Relaxed structures from a DFT study of the gas-phase oxidative addition Rh(Me-amd)(CO)2 + HI → RhH(Me-amd)I(CO)2; Me-amd: N,N'-dimethylacetamidinate

They can include metastable forms and fragments. Learned potentials proposed many of the starting structures.

A free molecule (6 C, 10 H, 1 I, 2 N, 2 O and 1 Rh atoms, singlet), relaxed in ωB97X-D3(BJ):
22
pbc="F F F"
Rh -0.964 -0.673 -0.991
C -1.507 1.407 1.358
H -1.379 2.28 0.694
H -2.582 1.194 1.451
H -1.131 1.668 2.36
N -0.834 0.243 0.832
C 0.477 0.042 0.888
C 1.439 0.82 1.731
H 0.966 1.161 2.661
H 1.767 1.705 1.161
H 2.323 0.219 1.98
N 0.808 -0.891 0.005
C 2.148 -1.116 -0.484
H 2.439 -0.352 -1.227
H 2.881 -1.105 0.338
H 2.198 -2.105 -0.962
C -2.765 -0.22 -1.493
O -3.823 0.087 -1.753
C -0.614 -1.703 -2.576
O -0.355 -2.305 -3.5
H -1.456 -1.935 -0.242
I -0.035 1.579 -2.23

The reactants' complex (6 C, 10 H, 1 I, 2 N, 2 O and 1 Rh atoms, singlet), relaxed in ωB97X-D3(BJ):
22
pbc="F F F"
Rh 0.078 -0.435 -1.587
C 2.336 -0.472 0.719
H 3.106 -0.865 0.04
H 2.835 0.226 1.412
H 1.933 -1.318 1.306
N 1.317 0.197 -0.063
C 0.291 0.831 0.501
C 0.159 1.111 1.968
H 1.14 1.217 2.447
H -0.366 0.262 2.437
H -0.431 2.02 2.146
N -0.651 1.09 -0.404
C -1.991 1.486 -0.023
H -2.519 0.701 0.55
H -1.983 2.409 0.581
H -2.574 1.694 -0.931
C -1.339 -0.657 -2.814
O -2.219 -0.773 -3.526
C 1.134 -1.778 -2.387
O 1.793 -2.593 -2.833
I -1.336 -2.614 0.885
H -0.714 -1.739 -0.424
